First-principles data

DFT-PBEsol predicts that Cr₅AlC₄ (P6₃/mmc, No. 194) has a density of 5.92 g/cm³, an energy above competing phases of 141 meV/atom and a states at Fermi level of 0.92 per eV per atom.
r2SCAN+rVV10 predicts that ScAlNb₂Te₆ (P1, No. 1) has an energy of formation of -0.71 eV/atom.
r2SCAN+rVV10 gives Li₅AsO (P2₁/m, No. 11) a net moment of 0.00 μB/atom.
DFT (r2SCAN) predicts that YCuGa₄ (Cmcm, No. 63) has a density of 6.86 g/cm³, an energy above competing phases of 40 meV/atom, a cohesive energy of 3.64 eV/atom and a states at Fermi level of 0.31 per eV per atom.